Relaxed structures from a DFT study of the reaction Al(CH3)2* → AlCH3* + CH3* (decomposition of an adsorbed fragment; the group's CH3 moves to a surface Si atom that is three or more bonds from its site, and its Al atom bonds to a surface Si atom that is two bonds from its site) at the two atoms of one dimer (Si-Al(CH3)2 and Si-CH3) on otherwise clean Si0.5Ge0.5(001)-2×1, strained to the lattice of Si (−2.0%)

They can include metastable forms and reference structures, such as a clean host or a free molecule. Learned potentials proposed many of the starting structures, and made any amorphous part.

A slab (AlC3Ge55H41Si57), relaxed in r2SCAN+rVV10 with the first 64 atoms held:
157
Lattice="15.3748 0 0 0 15.3748 0 0 0 27.5" pbc="T T F"
H 1.922 0.803 6.033
H 5.766 0.766 6
H 9.609 0.803 6.033
H 13.453 0.766 6
H 1.922 3.04 6.033
H 9.609 3.04 6.033
H 5.766 3.078 6
H 13.453 3.078 6
H 1.922 4.647 6.033
H 5.766 4.647 6.033
H 9.609 4.61 6
H 13.453 4.61 6
H 1.922 6.884 6.033
H 5.766 6.884 6.033
H 9.609 6.922 6
H 13.453 6.922 6
H 1.922 8.453 6
H 5.766 8.453 6
H 9.609 8.453 6
H 13.453 8.491 6.033
H 13.453 10.728 6.033
H 1.922 10.765 6
H 5.766 10.765 6
H 9.609 10.765 6
H 1.922 12.335 6.033
H 5.766 12.335 6.033
H 9.609 12.297 6
H 13.453 12.335 6.033
H 1.922 14.571 6.033
H 5.766 14.571 6.033
H 9.609 14.609 6
H 13.453 14.571 6.033
Si 1.922 1.922 7.018
Ge 5.766 1.922 7.018
Si 9.609 1.922 7.018
Ge 13.453 1.922 7.018
Si 1.922 5.766 7.018
Si 5.766 5.766 7.018
Ge 9.609 5.766 7.018
Ge 13.453 5.766 7.018
Ge 1.922 9.609 7.018
Ge 5.766 9.609 7.018
Ge 9.609 9.609 7.018
Si 13.453 9.609 7.018
Si 1.922 13.453 7.018
Si 5.766 13.453 7.018
Ge 9.609 13.453 7.018
Si 13.453 13.453 7.018
Si 0 1.922 8.424
Ge 3.844 1.922 8.424
Si 7.687 1.922 8.424
Ge 11.531 1.922 8.424
Ge 0 5.766 8.424
Si 3.844 5.766 8.424
Ge 7.687 5.766 8.424
Ge 11.531 5.766 8.424
Ge 0 9.609 8.424
Si 3.844 9.609 8.424
Si 7.687 9.609 8.424
Si 11.531 9.609 8.424
Ge 0 13.453 8.424
Ge 3.844 13.453 8.424
Si 7.687 13.453 8.424
Si 11.531 13.453 8.424
Si 7.676 0.003 9.79
Si 15.316 0.027 9.813
Ge 7.662 3.817 9.826
Si 11.6 3.833 9.822
Ge 15.322 3.812 9.843
Si 3.883 3.864 9.781
Ge 3.833 7.692 9.817
Ge 7.668 7.714 9.845
Ge 11.556 7.729 9.834
Si 15.354 7.69 9.818
Ge 3.877 11.499 9.839
Si 7.703 11.526 9.779
Si 11.547 11.528 9.792
Si 15.352 11.534 9.823
Ge 3.836 0.002 9.882
Ge 11.544 15.348 9.868
Si 1.844 0.021 11.149
Ge 1.971 3.806 11.139
Ge 9.654 3.777 11.142
Si 1.875 7.714 11.14
Si 1.901 11.507 11.118
Si 9.612 11.516 11.121
Si 9.553 0 11.172
Si 9.614 7.745 11.158
Ge 5.807 0.002 11.323
Si 13.47 0.002 11.305
Ge 5.732 3.835 11.3
Si 13.435 3.814 11.309
Ge 5.739 7.707 11.336
Ge 13.49 7.726 11.31
Ge 5.841 11.506 11.3
Ge 13.454 11.553 11.294
Ge 9.747 5.783 12.431
Si 1.912 1.891 12.522
Ge 1.933 5.781 12.528
Si 1.901 9.623 12.468
Si 9.611 9.627 12.52
Ge 1.902 13.439 12.499
Si 9.649 13.434 12.455
Si 9.588 1.887 12.564
Si 13.408 1.912 12.697
Ge 13.516 5.748 12.744
Si 13.463 13.489 12.734
Ge 5.724 1.926 12.826
Ge 5.764 5.763 12.779
Si 13.469 9.639 12.754
Ge 5.774 13.432 12.795
Ge 5.772 9.614 12.852
Ge 7.897 5.782 13.928
Ge 0.022 1.861 14.032
Si 0.095 9.547 14
Si 3.672 9.697 14.034
Ge 11.443 9.653 14.048
Si 7.842 13.436 14.025
Ge 11.437 13.467 14.045
Ge 11.425 1.878 14.059
Si 3.679 1.987 14.075
Ge 11.502 5.779 14.089
Si 0.104 5.915 14.107
Si 7.828 9.556 14.134
Si 3.741 13.267 14.087
Si 0.034 13.571 14.072
Ge 7.763 2.001 14.212
Ge 3.776 5.626 14.203
Si 0.942 3.886 14.829
Si 2.808 7.686 14.815
Si 0.939 11.568 14.783
Si 8.86 11.521 14.869
Ge 2.853 15.303 14.888
Si 8.836 15.363 14.896
Si 10.936 3.84 15.322
Si 10.898 7.713 15.317
Si 8.507 7.651 15.368
Ge 8.501 3.962 15.54
Si 0.581 7.763 15.517
Ge 11.123 11.563 15.645
Ge 3.197 3.734 15.732
Ge 3.214 11.475 15.666
Ge 11.102 15.344 15.66
Ge 0.472 15.373 15.686
Al 7.42 5.9 16.699
H 12.834 3.737 16.917
C 11.746 3.758 17.021
H 12.722 7.734 17.003
H 4.9 5.83 17.06
C 11.631 7.787 17.05
H 11.438 2.849 17.541
H 11.357 8.728 17.532
H 11.476 4.617 17.637
C 5.762 5.992 17.713
H 11.268 6.966 17.671
H 5.653 6.976 18.175
H 5.717 5.23 18.495

A slab (AlC3Ge55H41Si57), relaxed in r2SCAN+rVV10 with the first 64 atoms held:
157
Lattice="15.3748 0 0 0 15.3748 0 0 0 27.5" pbc="T T F"
H 1.922 0.803 6.033
H 5.766 0.766 6
H 9.609 0.803 6.033
H 13.453 0.766 6
H 1.922 3.04 6.033
H 9.609 3.04 6.033
H 5.766 3.078 6
H 13.453 3.078 6
H 1.922 4.647 6.033
H 5.766 4.647 6.033
H 9.609 4.61 6
H 13.453 4.61 6
H 1.922 6.884 6.033
H 5.766 6.884 6.033
H 9.609 6.922 6
H 13.453 6.922 6
H 1.922 8.453 6
H 5.766 8.453 6
H 9.609 8.453 6
H 13.453 8.491 6.033
H 13.453 10.728 6.033
H 1.922 10.765 6
H 5.766 10.765 6
H 9.609 10.765 6
H 1.922 12.335 6.033
H 5.766 12.335 6.033
H 9.609 12.297 6
H 13.453 12.335 6.033
H 1.922 14.571 6.033
H 5.766 14.571 6.033
H 9.609 14.609 6
H 13.453 14.571 6.033
Si 1.922 1.922 7.018
Ge 5.766 1.922 7.018
Si 9.609 1.922 7.018
Ge 13.453 1.922 7.018
Si 1.922 5.766 7.018
Si 5.766 5.766 7.018
Ge 9.609 5.766 7.018
Ge 13.453 5.766 7.018
Ge 1.922 9.609 7.018
Ge 5.766 9.609 7.018
Ge 9.609 9.609 7.018
Si 13.453 9.609 7.018
Si 1.922 13.453 7.018
Si 5.766 13.453 7.018
Ge 9.609 13.453 7.018
Si 13.453 13.453 7.018
Si 0 1.922 8.424
Ge 3.844 1.922 8.424
Si 7.687 1.922 8.424
Ge 11.531 1.922 8.424
Ge 0 5.766 8.424
Si 3.844 5.766 8.424
Ge 7.687 5.766 8.424
Ge 11.531 5.766 8.424
Ge 0 9.609 8.424
Si 3.844 9.609 8.424
Si 7.687 9.609 8.424
Si 11.531 9.609 8.424
Ge 0 13.453 8.424
Ge 3.844 13.453 8.424
Si 7.687 13.453 8.424
Si 11.531 13.453 8.424
Si 7.673 0 9.79
Si 15.318 0.028 9.81
Ge 7.654 3.818 9.837
Si 11.573 3.847 9.84
Ge 15.319 3.816 9.848
Si 3.889 3.871 9.791
Ge 3.848 7.683 9.821
Ge 11.565 7.711 9.829
Si 15.366 7.686 9.815
Ge 3.869 11.505 9.828
Si 7.696 11.529 9.771
Si 11.56 11.54 9.773
Si 15.357 11.536 9.821
Ge 7.68 7.71 9.852
Ge 11.542 15.341 9.867
Ge 3.838 15.371 9.882
Si 1.845 0.028 11.147
Ge 1.971 3.815 11.144
Si 1.886 7.715 11.137
Si 1.901 11.512 11.117
Si 9.627 11.548 11.073
Ge 9.628 3.811 11.19
Si 9.638 7.705 11.163
Si 9.552 15.343 11.169
Si 13.471 0.006 11.297
Si 13.42 3.825 11.308
Ge 5.734 3.853 11.333
Ge 13.5 7.717 11.298
Ge 5.822 11.52 11.279
Ge 13.454 11.563 11.283
Ge 5.804 15.364 11.327
Ge 5.751 7.676 11.35
Si 9.69 9.645 12.399
Si 1.919 1.896 12.524
Si 9.589 1.86 12.533
Ge 1.915 5.791 12.536
Si 1.922 9.626 12.462
Ge 1.883 13.445 12.495
Si 9.57 13.414 12.483
Ge 9.563 5.797 12.567
Si 13.427 1.921 12.684
Si 13.51 9.638 12.72
Si 13.452 13.498 12.727
Ge 5.722 1.916 12.815
Ge 13.493 5.751 12.758
Ge 5.773 9.618 12.797
Ge 5.774 13.422 12.812
Ge 5.788 5.764 12.867
Si 7.916 9.617 13.876
Ge 0.031 1.877 14.031
Si 0.114 9.554 13.985
Ge 11.484 9.608 13.975
Si 3.693 9.702 14.028
Ge 11.403 13.543 14
Ge 11.457 1.826 14.053
Si 3.685 1.999 14.081
Ge 7.778 1.996 14.147
Ge 11.478 5.837 14.127
Si 0.087 5.93 14.12
Si 3.726 13.278 14.072
Si 7.806 13.328 14.098
Si 0.017 13.588 14.074
Ge 3.758 5.636 14.219
Ge 7.809 5.745 14.267
Si 0.94 3.903 14.841
Si 2.808 7.699 14.822
Si 0.932 11.584 14.766
Si 10.532 3.831 14.878
Ge 2.85 15.314 14.883
Si 8.724 15.33 14.871
Si 10.821 7.777 15.335
Si 8.43 11.419 15.35
Ge 10.877 11.548 15.294
Si 8.43 7.829 15.352
Si 0.575 7.785 15.521
Ge 3.2 11.489 15.646
Ge 0.468 0.013 15.686
Ge 3.195 3.747 15.747
Ge 11.006 15.353 15.684
Ge 8.296 3.816 15.808
Al 7.385 9.621 16.669
H 12.684 7.773 16.981
H 4.948 9.079 17.036
H 12.759 11.468 17.011
C 11.594 7.765 17.051
C 11.682 11.626 17.088
H 11.498 12.613 17.514
H 11.289 6.865 17.59
H 11.277 8.633 17.632
C 5.731 9.486 17.685
H 11.251 10.869 17.741
H 5.37 10.434 18.086
H 5.86 8.78 18.51

A slab (AlC3Ge55H41Si57), relaxed in r2SCAN+rVV10 with the first 64 atoms held:
157
Lattice="15.3748 0 0 0 15.3748 0 0 0 27.5" pbc="T T F"
H 1.922 0.803 6.033
H 5.766 0.766 6
H 9.609 0.803 6.033
H 13.453 0.766 6
H 1.922 3.04 6.033
H 9.609 3.04 6.033
H 5.766 3.078 6
H 13.453 3.078 6
H 1.922 4.647 6.033
H 5.766 4.647 6.033
H 9.609 4.61 6
H 13.453 4.61 6
H 1.922 6.884 6.033
H 5.766 6.884 6.033
H 9.609 6.922 6
H 13.453 6.922 6
H 1.922 8.453 6
H 5.766 8.453 6
H 9.609 8.453 6
H 13.453 8.491 6.033
H 13.453 10.728 6.033
H 1.922 10.765 6
H 5.766 10.765 6
H 9.609 10.765 6
H 1.922 12.335 6.033
H 5.766 12.335 6.033
H 9.609 12.297 6
H 13.453 12.335 6.033
H 1.922 14.571 6.033
H 5.766 14.571 6.033
H 9.609 14.609 6
H 13.453 14.571 6.033
Si 1.922 1.922 7.018
Ge 5.766 1.922 7.018
Si 9.609 1.922 7.018
Ge 13.453 1.922 7.018
Si 1.922 5.766 7.018
Si 5.766 5.766 7.018
Ge 9.609 5.766 7.018
Ge 13.453 5.766 7.018
Ge 1.922 9.609 7.018
Ge 5.766 9.609 7.018
Ge 9.609 9.609 7.018
Si 13.453 9.609 7.018
Si 1.922 13.453 7.018
Si 5.766 13.453 7.018
Ge 9.609 13.453 7.018
Si 13.453 13.453 7.018
Si 0 1.922 8.424
Ge 3.844 1.922 8.424
Si 7.687 1.922 8.424
Ge 11.531 1.922 8.424
Ge 0 5.766 8.424
Si 3.844 5.766 8.424
Ge 7.687 5.766 8.424
Ge 11.531 5.766 8.424
Ge 0 9.609 8.424
Si 3.844 9.609 8.424
Si 7.687 9.609 8.424
Si 11.531 9.609 8.424
Ge 0 13.453 8.424
Ge 3.844 13.453 8.424
Si 7.687 13.453 8.424
Si 11.531 13.453 8.424
Si 7.673 0 9.791
Si 15.318 0.028 9.81
Ge 7.654 3.818 9.838
Si 11.572 3.847 9.84
Ge 15.318 3.816 9.849
Si 3.889 3.871 9.791
Ge 3.849 7.683 9.821
Ge 11.566 7.711 9.829
Si 15.366 7.686 9.815
Ge 3.869 11.505 9.827
Si 7.696 11.529 9.77
Si 11.56 11.541 9.772
Si 15.357 11.536 9.821
Ge 7.679 7.71 9.852
Ge 11.543 15.341 9.867
Ge 3.839 15.371 9.881
Si 1.845 0.029 11.147
Ge 1.97 3.815 11.145
Si 1.886 7.715 11.137
Si 1.902 11.512 11.118
Si 9.627 11.549 11.072
Ge 9.628 3.812 11.191
Si 9.638 7.704 11.161
Si 9.553 15.343 11.169
Si 13.471 0.007 11.297
Si 13.419 3.825 11.308
Ge 5.734 3.853 11.333
Ge 13.499 7.717 11.298
Ge 5.822 11.52 11.279
Ge 13.454 11.563 11.282
Ge 5.804 15.364 11.327
Ge 5.751 7.676 11.351
Si 9.688 9.645 12.395
Si 1.918 1.896 12.523
Si 9.588 1.86 12.533
Ge 1.915 5.791 12.537
Si 1.923 9.626 12.462
Ge 1.886 13.446 12.495
Si 9.573 13.414 12.484
Ge 9.562 5.798 12.568
Si 13.427 1.921 12.684
Si 13.508 9.638 12.719
Si 13.453 13.497 12.727
Ge 5.721 1.915 12.815
Ge 13.49 5.752 12.76
Ge 5.772 9.618 12.795
Ge 5.776 13.421 12.812
Ge 5.787 5.763 12.867
Si 7.917 9.62 13.873
Ge 0.031 1.877 14.031
Si 0.114 9.554 13.984
Ge 11.48 9.608 13.971
Si 3.693 9.698 14.028
Ge 11.406 13.542 14.001
Ge 11.456 1.826 14.053
Si 3.684 1.996 14.081
Ge 7.778 1.997 14.147
Ge 11.476 5.839 14.132
Si 0.086 5.929 14.12
Si 3.728 13.274 14.074
Si 7.808 13.329 14.097
Si 0.019 13.588 14.074
Ge 3.758 5.632 14.222
Ge 7.808 5.747 14.267
Si 0.939 3.903 14.842
Si 2.803 7.696 14.817
Si 0.933 11.584 14.765
Si 10.531 3.832 14.878
Ge 2.85 15.311 14.882
Si 8.725 15.332 14.87
Si 10.816 7.781 15.337
Si 8.433 11.421 15.347
Ge 10.879 11.545 15.293
Si 8.424 7.834 15.351
Si 0.572 7.785 15.52
Ge 3.201 11.485 15.646
Ge 0.468 0.013 15.686
Ge 3.193 3.742 15.749
Ge 11.006 15.354 15.685
Ge 8.296 3.818 15.808
Al 7.387 9.629 16.674
H 12.682 7.786 16.979
H 12.727 11.285 17.031
C 11.592 7.786 17.052
C 11.686 11.602 17.09
H 5.016 8.911 17.258
H 11.643 12.625 17.464
H 11.283 6.896 17.605
H 11.284 8.665 17.62
C 5.764 9.543 17.748
H 11.147 10.95 17.775
H 5.313 10.518 17.936
H 5.994 9.075 18.71

A slab (AlC3Ge55H43Si57), relaxed in r2SCAN+rVV10 with the first 64 atoms held:
159
Lattice="15.3748 0 0 0 15.3748 0 0 0 27.5" pbc="T T F"
H 1.922 0.803 6.033
H 5.766 0.766 6
H 9.609 0.803 6.033
H 13.453 0.766 6
H 1.922 3.04 6.033
H 9.609 3.04 6.033
H 5.766 3.078 6
H 13.453 3.078 6
H 1.922 4.647 6.033
H 5.766 4.647 6.033
H 9.609 4.61 6
H 13.453 4.61 6
H 1.922 6.884 6.033
H 5.766 6.884 6.033
H 9.609 6.921 6
H 13.453 6.921 6
H 1.922 8.453 6
H 5.766 8.453 6
H 9.609 8.453 6
H 13.453 8.491 6.033
H 13.453 10.728 6.033
H 1.922 10.765 6
H 5.766 10.765 6
H 9.609 10.765 6
H 1.922 12.335 6.033
H 5.766 12.335 6.033
H 9.609 12.297 6
H 13.453 12.335 6.033
H 1.922 14.571 6.033
H 5.766 14.571 6.033
H 9.609 14.609 6
H 13.453 14.571 6.033
Si 1.922 1.922 7.018
Ge 5.766 1.922 7.018
Si 9.609 1.922 7.018
Ge 13.453 1.922 7.018
Si 1.922 5.766 7.018
Si 5.766 5.766 7.018
Ge 9.609 5.766 7.018
Ge 13.453 5.766 7.018
Ge 1.922 9.609 7.018
Ge 5.766 9.609 7.018
Ge 9.609 9.609 7.018
Si 13.453 9.609 7.018
Si 1.922 13.453 7.018
Si 5.766 13.453 7.018
Ge 9.609 13.453 7.018
Si 13.453 13.453 7.018
Si 0 1.922 8.424
Ge 3.844 1.922 8.424
Si 7.687 1.922 8.424
Ge 11.531 1.922 8.424
Ge 0 5.766 8.424
Si 3.844 5.766 8.424
Ge 7.687 5.766 8.424
Ge 11.531 5.766 8.424
Ge 0 9.609 8.424
Si 3.844 9.609 8.424
Si 7.687 9.609 8.424
Si 11.531 9.609 8.424
Ge 0 13.453 8.424
Ge 3.844 13.453 8.424
Si 7.687 13.453 8.424
Si 11.531 13.453 8.424
Si 7.678 -0.001 9.792
Si 15.317 0.027 9.81
Ge 7.665 3.819 9.835
Si 11.58 3.848 9.839
Ge 15.315 3.815 9.85
Si 3.89 3.871 9.79
Ge 3.839 7.684 9.818
Ge 7.675 7.711 9.848
Ge 11.556 7.711 9.832
Si 15.36 7.684 9.815
Ge 3.872 11.505 9.829
Si 7.696 11.53 9.77
Si 11.561 11.541 9.771
Si 15.359 11.537 9.818
Ge 11.543 15.34 9.867
Ge 3.836 15.37 9.879
Si 1.845 0.028 11.147
Ge 1.97 3.813 11.141
Si 1.88 7.712 11.139
Si 1.903 11.51 11.117
Si 9.627 11.555 11.072
Ge 9.637 3.826 11.187
Si 9.624 7.697 11.164
Si 9.556 15.351 11.176
Si 13.47 0.008 11.299
Si 13.422 3.823 11.319
Ge 5.743 3.851 11.322
Ge 5.744 7.683 11.34
Ge 13.494 7.707 11.299
Ge 5.827 11.52 11.283
Ge 13.458 11.563 11.278
Ge 5.803 15.357 11.319
Si 9.682 9.644 12.384
Si 1.921 1.896 12.523
Si 9.622 1.878 12.518
Ge 1.914 5.786 12.536
Si 1.922 9.625 12.462
Ge 1.89 13.445 12.494
Si 9.581 13.417 12.49
Ge 9.606 5.804 12.572
Si 13.414 1.913 12.695
Si 13.514 9.636 12.707
Si 13.461 13.494 12.726
Ge 5.712 1.91 12.799
Ge 5.77 5.767 12.845
Ge 13.474 5.752 12.775
Ge 5.774 9.615 12.798
Ge 5.782 13.423 12.817
Si 7.922 9.618 13.875
Ge 11.482 9.585 13.943
Ge 0.029 1.877 14.028
Si 0.112 9.554 13.984
Si 3.693 9.701 14.028
Ge 11.418 13.533 14.012
Ge 7.787 1.916 14.09
Ge 11.434 1.864 14.052
Si 3.687 1.996 14.082
Ge 11.452 5.785 14.138
Si 0.082 5.925 14.117
Si 3.731 13.276 14.074
Si 7.818 13.328 14.106
Si 0.025 13.588 14.073
Ge 3.757 5.635 14.22
Ge 7.8 5.832 14.211
Si 0.943 3.901 14.836
Si 2.803 7.699 14.815
Si 0.934 11.582 14.764
Ge 2.852 15.311 14.884
Si 8.786 15.299 14.897
Si 10.941 3.805 15.345
Si 10.864 7.763 15.326
Si 8.434 11.416 15.348
Ge 10.872 11.518 15.256
Ge 8.508 3.831 15.418
Si 8.467 7.848 15.364
Si 0.574 7.781 15.515
Ge 3.202 11.487 15.646
Ge 0.471 0.015 15.684
Ge 3.198 3.744 15.748
Ge 11.061 15.357 15.672
Al 7.387 9.626 16.666
H 11.476 11.503 16.671
H 7.937 3.74 16.844
H 12.776 3.793 17.02
H 12.713 7.829 16.984
C 11.624 7.897 17.044
C 11.687 3.724 17.073
H 4.986 8.942 17.105
H 11.363 8.852 17.505
H 11.428 2.777 17.551
H 11.321 4.539 17.699
H 11.263 7.096 17.692
C 5.731 9.499 17.683
H 5.3 10.465 17.947
H 5.91 8.931 18.601

A slab (AlC3Ge55H41Si57), relaxed in r2SCAN+rVV10 with the first 64 atoms held:
157
Lattice="15.3748 0 0 0 15.3748 0 0 0 27.5" pbc="T T F"
H 1.922 0.803 6.033
H 5.766 0.766 6
H 9.609 0.803 6.033
H 13.453 0.766 6
H 1.922 3.04 6.033
H 9.609 3.04 6.033
H 5.766 3.078 6
H 13.453 3.078 6
H 1.922 4.647 6.033
H 5.766 4.647 6.033
H 9.609 4.61 6
H 13.453 4.61 6
H 1.922 6.884 6.033
H 5.766 6.884 6.033
H 9.609 6.921 6
H 13.453 6.921 6
H 1.922 8.453 6
H 5.766 8.453 6
H 9.609 8.453 6
H 13.453 8.491 6.033
H 13.453 10.728 6.033
H 1.922 10.765 6
H 5.766 10.765 6
H 9.609 10.765 6
H 1.922 12.335 6.033
H 5.766 12.335 6.033
H 9.609 12.297 6
H 13.453 12.335 6.033
H 1.922 14.571 6.033
H 5.766 14.571 6.033
H 9.609 14.609 6
H 13.453 14.571 6.033
Si 1.922 1.922 7.018
Ge 5.766 1.922 7.018
Si 9.609 1.922 7.018
Ge 13.453 1.922 7.018
Si 1.922 5.766 7.018
Si 5.766 5.766 7.018
Ge 9.609 5.766 7.018
Ge 13.453 5.766 7.018
Ge 1.922 9.609 7.018
Ge 5.766 9.609 7.018
Ge 9.609 9.609 7.018
Si 13.453 9.609 7.018
Si 1.922 13.453 7.018
Si 5.766 13.453 7.018
Ge 9.609 13.453 7.018
Si 13.453 13.453 7.018
Si 0 1.922 8.424
Ge 3.844 1.922 8.424
Si 7.687 1.922 8.424
Ge 11.531 1.922 8.424
Ge 0 5.766 8.424
Si 3.844 5.766 8.424
Ge 7.687 5.766 8.424
Ge 11.531 5.766 8.424
Ge 0 9.609 8.424
Si 3.844 9.609 8.424
Si 7.687 9.609 8.424
Si 11.531 9.609 8.424
Ge 0 13.453 8.424
Ge 3.844 13.453 8.424
Si 7.687 13.453 8.424
Si 11.531 13.453 8.424
Si 15.323 0.03 9.808
Ge 7.656 3.818 9.839
Si 11.567 3.844 9.848
Si 3.888 3.871 9.791
Ge 3.844 7.683 9.819
Ge 7.669 7.712 9.847
Ge 11.558 7.712 9.83
Si 15.366 7.683 9.811
Ge 3.867 11.505 9.824
Si 7.691 11.53 9.768
Si 11.563 11.54 9.765
Si 15.365 11.536 9.813
Si 7.684 15.37 9.801
Ge 3.843 -0.002 9.879
Ge 15.309 3.815 9.855
Ge 11.547 15.341 9.869
Si 1.85 0.035 11.144
Ge 1.969 3.815 11.143
Si 1.882 7.711 11.136
Si 1.902 11.512 11.117
Si 9.63 11.547 11.063
Ge 9.622 3.808 11.201
Si 9.623 7.664 11.158
Si 9.57 15.365 11.191
Ge 5.806 0.008 11.327
Si 13.477 0.028 11.294
Si 13.413 3.823 11.324
Ge 5.733 3.857 11.33
Ge 5.744 7.664 11.348
Ge 13.499 7.684 11.289
Ge 5.817 11.523 11.277
Ge 13.46 11.563 11.265
Si 9.647 9.63 12.362
Si 1.917 1.898 12.528
Ge 1.911 5.79 12.539
Si 1.919 9.624 12.458
Ge 1.89 13.45 12.486
Si 9.556 13.399 12.49
Si 9.598 1.87 12.57
Ge 9.581 5.788 12.585
Si 13.398 1.919 12.713
Si 13.545 9.628 12.673
Si 13.494 13.5 12.696
Ge 5.737 1.927 12.824
Ge 13.454 5.746 12.79
Ge 5.75 9.615 12.783
Ge 5.756 13.433 12.798
Ge 5.806 5.762 12.872
Ge 11.515 9.488 13.899
Si 7.887 9.622 13.867
Ge 0.024 1.878 14.03
Si 0.116 9.543 13.988
Si 3.683 9.698 14.028
Ge 11.471 13.649 13.998
Ge 11.421 1.917 14.078
Si 3.692 2.007 14.078
Ge 11.423 5.742 14.148
Si 0.075 5.919 14.114
Si 3.72 13.285 14.072
Si 7.784 13.39 14.083
Si 0.034 13.592 14.072
Ge 7.771 2.088 14.181
Ge 3.766 5.632 14.215
Ge 7.823 5.708 14.272
Si 8.692 0.03 14.847
Si 0.942 3.9 14.842
Si 2.8 7.688 14.812
Ge 10.703 11.533 14.821
Si 0.929 11.578 14.759
Ge 2.852 15.327 14.882
Si 10.823 7.729 15.325
Si 8.435 7.822 15.316
Si 8.353 11.459 15.333
Si 10.817 3.814 15.403
Si 0.569 7.77 15.519
Ge 3.196 11.49 15.642
Ge 0.47 0.018 15.686
Ge 10.971 0.029 15.671
Ge 3.197 3.748 15.747
Ge 8.346 3.846 15.862
Al 7.437 9.58 16.673
H 12.839 3.83 16.878
C 11.762 3.748 17.04
H 12.674 7.841 16.982
C 11.586 7.92 17.036
H 5.016 9.054 17.192
H 11.329 8.889 17.469
H 11.565 2.802 17.55
H 11.449 4.558 17.701
H 11.216 7.139 17.704
C 5.805 9.586 17.733
H 5.436 10.583 17.973
H 5.974 9.04 18.667

A slab (AlC3Ge55H41Si57), relaxed in r2SCAN+rVV10 with the first 64 atoms held:
157
Lattice="15.3748 0 0 0 15.3748 0 0 0 27.5" pbc="T T F"
H 1.922 0.803 6.033
H 5.766 0.766 6
H 9.609 0.803 6.033
H 13.453 0.766 6
H 1.922 3.04 6.033
H 9.609 3.04 6.033
H 5.766 3.078 6
H 13.453 3.078 6
H 1.922 4.647 6.033
H 5.766 4.647 6.033
H 9.609 4.61 6
H 13.453 4.61 6
H 1.922 6.884 6.033
H 5.766 6.884 6.033
H 9.609 6.921 6
H 13.453 6.921 6
H 1.922 8.453 6
H 5.766 8.453 6
H 9.609 8.453 6
H 13.453 8.491 6.033
H 13.453 10.728 6.033
H 1.922 10.765 6
H 5.766 10.765 6
H 9.609 10.765 6
H 1.922 12.335 6.033
H 5.766 12.335 6.033
H 9.609 12.297 6
H 13.453 12.335 6.033
H 1.922 14.571 6.033
H 5.766 14.571 6.033
H 9.609 14.609 6
H 13.453 14.571 6.033
Si 1.922 1.922 7.018
Ge 5.766 1.922 7.018
Si 9.609 1.922 7.018
Ge 13.453 1.922 7.018
Si 1.922 5.766 7.018
Si 5.766 5.766 7.018
Ge 9.609 5.766 7.018
Ge 13.453 5.766 7.018
Ge 1.922 9.609 7.018
Ge 5.766 9.609 7.018
Ge 9.609 9.609 7.018
Si 13.453 9.609 7.018
Si 1.922 13.453 7.018
Si 5.766 13.453 7.018
Ge 9.609 13.453 7.018
Si 13.453 13.453 7.018
Si 0 1.922 8.424
Ge 3.844 1.922 8.424
Si 7.687 1.922 8.424
Ge 11.531 1.922 8.424
Ge 0 5.766 8.424
Si 3.844 5.766 8.424
Ge 7.687 5.766 8.424
Ge 11.531 5.766 8.424
Ge 0 9.609 8.424
Si 3.844 9.609 8.424
Si 7.687 9.609 8.424
Si 11.531 9.609 8.424
Ge 0 13.453 8.424
Ge 3.844 13.453 8.424
Si 7.687 13.453 8.424
Si 11.531 13.453 8.424
Si 7.68 -0.001 9.794
Si 15.32 0.027 9.809
Ge 7.663 3.819 9.836
Si 11.578 3.848 9.842
Ge 15.315 3.815 9.849
Si 3.889 3.871 9.79
Ge 3.837 7.683 9.816
Ge 7.672 7.71 9.848
Ge 11.554 7.71 9.833
Si 15.361 7.685 9.813
Ge 3.872 11.505 9.829
Si 7.697 11.53 9.772
Si 11.562 11.541 9.772
Si 15.36 11.537 9.818
Ge 11.544 15.34 9.868
Ge 3.836 15.37 9.878
Si 1.847 0.028 11.146
Ge 1.969 3.813 11.141
Si 1.879 7.713 11.138
Si 1.904 11.511 11.117
Si 9.63 11.555 11.074
Ge 9.633 3.821 11.191
Si 9.62 7.696 11.166
Si 9.559 15.348 11.182
Si 13.475 0.009 11.295
Si 13.422 3.825 11.319
Ge 5.741 3.851 11.323
Ge 5.739 7.684 11.336
Ge 13.495 7.707 11.296
Ge 5.826 11.521 11.285
Ge 13.459 11.563 11.279
Ge 5.803 15.358 11.318
Si 9.676 9.645 12.384
Si 1.921 1.895 12.523
Si 9.628 1.877 12.528
Ge 1.912 5.786 12.536
Si 1.92 9.625 12.462
Ge 1.891 13.445 12.493
Si 9.579 13.41 12.503
Ge 9.608 5.795 12.579
Si 13.421 1.912 12.692
Si 13.516 9.635 12.705
Si 13.468 13.496 12.723
Ge 5.709 1.911 12.798
Ge 5.763 5.77 12.843
Ge 13.476 5.756 12.774
Ge 5.769 9.614 12.797
Ge 5.78 13.426 12.817
Si 7.914 9.623 13.873
Ge 11.487 9.579 13.941
Ge 0.032 1.876 14.029
Si 0.112 9.552 13.985
Si 3.691 9.702 14.028
Ge 11.435 13.548 14.016
Ge 7.777 1.93 14.1
Ge 11.448 1.867 14.051
Si 3.686 1.997 14.082
Ge 11.457 5.789 14.141
Si 0.082 5.925 14.118
Si 3.73 13.276 14.074
Si 7.811 13.33 14.113
Si 0.028 13.588 14.074
Ge 3.752 5.636 14.22
Ge 7.783 5.84 14.218
Si 0.942 3.901 14.839
Si 2.798 7.7 14.814
Si 0.931 11.581 14.767
Ge 2.852 15.312 14.885
Si 8.785 15.308 14.878
Si 10.963 3.805 15.344
Si 10.858 7.765 15.326
Ge 10.872 11.521 15.259
Ge 8.508 3.84 15.439
Si 8.462 7.855 15.361
Si 8.423 11.418 15.351
Si 0.57 7.78 15.519
Ge 3.201 11.487 15.647
Ge 0.471 0.014 15.686
Ge 3.198 3.744 15.748
Ge 11.058 15.368 15.671
Al 7.372 9.629 16.662
H 12.821 3.805 16.989
H 12.707 7.838 16.984
C 11.618 7.909 17.043
C 11.733 3.732 17.06
H 4.975 8.942 17.124
H 11.485 2.786 17.546
H 11.36 8.872 17.49
H 11.373 4.549 17.688
H 11.253 7.117 17.699
C 5.726 9.5 17.693
H 5.297 10.466 17.959
H 5.912 8.935 18.612
